r2SCAN gives La₆CoRhIr₂ in R3 a DOS(E_F) (with SOC) of 0.48 per eV per atom and a cohesive energy with SOC of 5.07 eV per atom.
r2SCAN gives Ta₃W₂Mo₃ in Immm a DOS(E_F) (with SOC) of 0.46 per eV per atom.